low-density amorphous InGaZnO4 (5.53 g/cm³), In atom (bonded to 5 O; 2.70 Å from the defect) at interstitial H (charge -1; as a hydroxyl; nearest metals Ga at 2.4 Å, In at 2.6 Å, In at 2.7 Å, Ga at 2.7 Å and Ga at 2.9 Å) by LAK on r²SCAN geometries (remark: such values missed their lab check, which had only other elements; a learned potential made the glass; metals trap two of the electrons, and in HSE06 such forms are almost never as stable as charge +1) -> ¹¹⁵In NMR quadrupolar coupling parameter C_Q 193 MHz